Calculated properties

compound, space group, case, method, remark, result
dichromium phosphide, Pnma, -, AM05, -, density of states N(E) averaged over approximately EF ± 0.4 eV 1.042 states/eV per atom; spin polarisation of the electronic states near the Fermi level 1.33 %; highest spin magnetic moment among all atomic sites 1.067 Bohr magnetons
TaCoNiGa, F-43m, -, PET-OMat-S (machine-learned potential), -, E_f -0.31 eV atom⁻¹
NbV4Ir, F-43m, -, PET-OMat-S (machine-learned potential), -, E_f -0.13 eV atom⁻¹
Mg2Zn5O7, Imm2, Imm2 order with 29% unlike pairs, rigid-ion Morse (force field), -, bulk modulus K 142 GPa
Nb5Ag3, Cmm2, with the lattice vectors of W5Ag3, MS0, -, calculated VBM–CBM gap 0.00 eV
Co4PdCu, P-6, "uniaxially strained by +1.6% along [11-20], zero transverse strain", DFT (r2SCAN), -, calculated VBM–CBM gap 0.00 eV
TaMnCoAl, F-43m, +0.8% biaxial strain in the (110) plane, DFT (PBEsol), doubtful: the gap is so narrow that the bands may be crossed or inverted, calculated VBM–CBM gap 0.06 eV
BiTeF, P6_3mc, -, HSE06+D3(BJ), -, calculated minimum direct band gap 1.919 eV; hole effective mass (harmonic mean over directions) 0.359 m₀
In2Al2NP3, P3m1, -, GFN1-xTB (tight binding), -, mean atomic volume 21.8 Å³ per atom
Rb3KHg2Pb2, Pm, -, PET-OMAD-S (machine-learned potential), -, softest optical mode frequency at q = 0 (negative if unstable) 28.48 cm-1
Pt4Pd5, I4/mmm, at 2 GPa, EAM (force field), -, mean atomic volume 15.0 Å³ per atom
Cd6OTe5, P3m1, -, DFT (PBEsol), -, E_f -0.37 eV atom⁻¹